Simulation summary

When the Ti2Cu3/silicon(111) metal-semiconductor junction is calculated with r2SCAN with HSE06 band edges (remark: this method failed its lab check), the n-type barrier height is 0.38 eV and the p-type barrier height is 0.74 eV.

When rock-salt thorium monoselenide (100) deposited on tetragonal tin dioxide (100) is calculated with r2SCAN+rVV10 with HSE06 band edges (remark: this method failed a lab check: a barrier's change between two metals on one substrate), the n-type barrier height is -0.76 eV and the p-type barrier height is 3.61 eV.

When hexagonal Nb4AlC3(0001) deposited on orthorhombic antimony selenide (100) is calculated with r2SCAN+rVV10 with HSE06 band edges (remark: this method failed a lab check: a barrier's change between two metals on one substrate), the n-type barrier height is 0.60 eV and the p-type barrier height is 0.74 eV.

When the V3Sn/O-terminated diamond(110) metal-semiconductor junction is calculated with r2SCAN with HSE06 band edges (remark: this method failed its lab check), the n-type barrier height is 3.22 eV and the p-type barrier height is 2.08 eV.

When the MgIn/germanium(110) metal-semiconductor junction is calculated with r2SCAN with HSE06 band edges (remark: this method failed its lab check), the n-type barrier height is 0.62 eV and the p-type barrier height is 0.03 eV.

We ran r2SCAN with HSE06 band edges on the Ru2Si/Ga2AsP(110) metal-semiconductor junction (remark: this method failed a lab check: a barrier's change between two contacts on one III–V crystal; this method failed a lab check: a barrier's change between two nitrides or other such compounds on Si or Ge) and found that its n-type barrier height is 0.96 eV and its p-type barrier height is 0.85 eV.

When Ta(110) on HfO2(110) (polar orthorhombic hafnia structure) is calculated with r2SCAN+rVV10 with HSE06 band edges, the n-type barrier height is 2.08 eV.

When Sb impurity on a mixed (Ge,Si) site at the interface between C49-TiSi2(010) and Si0.5Ge0.5(001) (incorporated dose: 1.62x10^14 at/cm2) is calculated with r²SCAN (remark: a lone dopant may differ; an idealized interface; this method failed its lab check), the ΦBn is 0.47 eV and the ΦBp is 0.12 eV.